Computed values

Calculations on fluorite-type PtAl2 (Fm-3m) with r2SCAN yield an elastic tensor component C$_{44}$ of 50.35 GPa, an isotropic Poisson ratio (VRH) of 0.359, an aggregate compressional wave velocity V$_P$ of 5.017 km/s, an isotropic aggregate V$_S$ of 2.355 km/s and a Debye temperature from elastic wave velocities of 306.2 K. With MACE-MPA-0 (machine-learned potential), we obtain for CoPt$_6$In (P4/mmm) (remark: not the ground state) an elastic tensor component C$_{44}$ of 84.82 GPa, an isotropic Poisson ratio (VRH) of 0.356, an aggregate compressional wave velocity V$_P$ of 4.103 km/s, an isotropic aggregate V$_S$ of 1.937 km/s and a Debye temperature from elastic wave velocities of 259.6 K.